Calculated properties

## K₃Sc₂NpTe₆ in C2/m, No. 12
r2SCAN+rVV10 results
average K Bader charge: 0.79 e
average Sc Bader charge: 1.72 e
average Np Bader charge: 1.67 e
average Te Bader charge: -1.25 e

## InSb₂Te in P4/mmm, No. 123
r2SCAN+rVV10 results
average In Bader charge: 0.62 e
average Sb Bader charge: -0.03 e
average Te Bader charge: -0.55 e

## LaZrZn₄ in P6/mmm, No. 191
r²SCAN results
average La Bader charge: 1.45 e
average Zr Bader charge: 1.39 e
average Zn Bader charge: -0.71 e

## CoSn in Pnma, No. 62
r²SCAN results
average Co Bader charge: -0.21 e
average Sn Bader charge: 0.21 e

## Ni₈B₂As in C2/m, No. 12
r²SCAN results
average Ni Bader charge: 0.08 e
average B Bader charge: -0.22 e
average As Bader charge: -0.19 e

## NaSiP in Cmcm
r²SCAN results
average Na Bader charge: 0.83 e
average Si Bader charge: 0.99 e
average P Bader charge: -1.82 e

## C₁₆H₁₆N₂O₄S in P2₁, No. 4
r2SCAN+rVV10 results
average C Bader charge: 0.09 e
average H Bader charge: 0.10 e
average O Bader charge: -0.90 e
average N Bader charge: -0.47 e
average S Bader charge: 1.38 e

## Ba₃CaRu₂O₉ in P6₃/mmc, No. 194
r²SCAN results
average Ba Bader charge: 1.62 e
average Ca Bader charge: 1.56 e
average Ru Bader charge: 2.05 e
average O Bader charge: -1.17 e

## monoclinic Ba₂BiSbO₆
r²SCAN results
average Ba Bader charge: 1.59 e
average Bi Bader charge: 1.99 e
average Sb Bader charge: 3.00 e
average O Bader charge: -1.36 e

## ScPdGa₂ in Cmcm, No. 63
r²SCAN results
average Sc Bader charge: 1.58 e
average Pd Bader charge: -1.24 e
average Ga Bader charge: -0.17 e

## Ca₃B₂S₆ in C2/c, No. 15
r²SCAN results
average Ca Bader charge: 1.55 e
average B Bader charge: 1.75 e
average S Bader charge: -1.36 e

## NbV₄W₅ in P4/mmm, No. 123
r²SCAN results
average Nb Bader charge: 0.62 e
average V Bader charge: 0.74 e
average W Bader charge: -0.72 e